First-principles data

We ran DD-RSH-CAM on lead incorporated on the molybdenum sublattice (Pb_Mo) in molybdenite (molybdenum(IV) sulfide) (P63/mmc, hexagonal) (remark: spin-orbit coupling matters here, and is left out) and found that its trap depth Ec − Et (-1/-2) is 0.42 eV.
We ran DD-RSH-CAM on potassium incorporated on the silicon sublattice (K_Si) in tetragonal GeSi3 (P-4m2, tetragonal) (ordered alloy, host site 2g (neighbors: 2 × Si, 2 × Ge, ⟨d⟩ = 2.38 Å)) (remark: a charge may not be stable; this method missed its lab check) and found that its trap depth Ec − Et (0/-2) is 0.01 eV.
When interstitial oxygen in low-density amorphous InGaZnO4 (4.75 g/cm³) (where the defect of charge 0 is a peroxide species, first O coordinated to Zn at 1.92 Å and In at 2.20 Å, second to In at 2.14 and 2.31 Å) is calculated with HSE06 (relaxed in HSE06) (remark: a learned potential made the glass; not checked against measurements, and a related check on crystals missed; one site in one model; includes a lasting rearrangement of the glass), the trap depth Ec − Et (-1/-2) is 1.39 eV, the trap level Et − Ev (0/-2) is 1.96 eV and the trap level Et − Ev (-1/-2) is 1.42 eV.
When interstitial Ni in trigonal Te (P3121) is calculated with DFT-HSE06 (remark: an unsure finite-size correction; a lower state may be missing; spin-orbit coupling matters here, and is left out; less sure for a partly filled d or f shell; this method missed its lab check), the trap depth Ec − Et (+1/0) is 0.11 eV.
We ran HISS on hydrogen interstitial defect in a-In-Hf-O, In/Hf = 5/1 (mean across sites) (remark: a learned potential made the glass; not checked against measurements) and found that its depth of the (+1/-1) level below the conduction band edge with only the hydride included in charge state -1 is -0.53 eV.
We ran DD-RSH-CAM on Pb on Al's site in CuAu-ordered GaAlAs2 (P-4m2) (an ordered alloy) (remark: spin-orbit coupling matters here, and is left out; this method missed its lab check) and found that its trap depth Ec − Et (0/-1) is 0.17 eV.
We ran DFT-HSE06 on oxygen vacancy in amorphous indium–gallium oxide (In:Ga atomic ratio 1:1) (4-site average, 2 In + 1 Ga around O) (remark: a learned potential made the glass; not checked against measurements; the RPA puts such levels lower in energy; some of its traps are shallow in r2SCAN, and may ionise in a larger cell) and found that its trap depth Ec − Et (+2/0) is 0.03 eV, its thermodynamic transition level ε(+2/0) measured downwards from the CBM, after any downhill hop in each charge state is 0.18 eV and its EC − ε(+2/0), both charge states at one site is 0.24 eV.
We ran HSE06 (relaxed in HSE06) on interstitial O in amorphous In-Zn oxide (In:Zn = 5:1) (at a site where it rests at charge 0 as a peroxide ion, with O bonded to Zn at 1.95 Å, In at 2.36 Å, and O bonded to Zn at 2.12 Å, In at 2.15 Å) (remark: a learned potential made the glass; not checked against measurements, and a related check on crystals missed; the RPA puts such levels lower in energy; one site in one model; includes a lasting rearrangement of the glass) and found that its trap depth Ec − Et (0/-2) is 0.45 eV.
We ran HISS on one N atom replacing one O atom in amorphous In-Zn oxide (In:Zn atomic ratio 1:2) (nearest neighbors of the original O atom: Zn (1.94 Å), In (2.17 Å), In (2.17 Å), Zn (2.32 Å)) (remark: a learned potential made the glass; not checked against measurements, and a related check on crystals missed; a single hole may be bound too weakly; one site in one model; includes a lasting rearrangement of the glass) and found that its trap depth Ec − Et (+1/0) is 1.68 eV, its trap depth Ec − Et (0/-1) is 0.45 eV, its trap level Et − Ev (+1/0) is 1.32 eV and its trap level Et − Ev (0/-1) is 2.55 eV.
When H interstitial in amorphous In-Sn-Zn-O (In:Sn:Zn = 3:1:2) (structure 6, 145 atoms per cell) is calculated with DFT-r2SCAN (remark: a learned potential made the glass; not checked against measurements; the RPA puts such levels lower in energy), the energy below the CB edge at which the formation energies of the most stable +1 site and the most stable -1 site cross (hydride only for charge -1) is -1.28 eV and the CTL (+1/-1) depth from the CBM, most stable site at each charge is -1.09 eV.
We ran DFT-r2SCAN on O_i in amorphous In2O3 (where, in charge state 0, a peroxide bond joins an O with 2.16 and 2.22 Å bonds to In and an O with 2.11, 2.33 and 2.53 Å bonds to In) (remark: a learned potential made the glass; not checked against measurements, and a related check on crystals missed; a single hole may be bound too weakly; one site in one model) and found that its trap depth Ec − Et (0/-1) is 0.52 eV, its trap depth Ec − Et (-1/-2) is 0.67 eV, its trap level Et − Ev (0/-1) is 0.56 eV and its trap level Et − Ev (-1/-2) is 0.41 eV.
When interstitial ruthenium (Ru_i) in tetragonal barium titanium oxide is calculated with DFT-HSE06 (remark: the perfect host is probably unstable at 0 K; a lower state may be missing; less sure for a partly filled d or f shell; the host's gap is unsure; this method missed its lab check), the trap depth Ec − Et (+1/0) is 0.31 eV.